First-principles data

| Formula | Functional | Calculated direct band gap [eV] |
|---|---|---|
| 2H delafossite CuAlO2 | r²SCAN | 2.82 |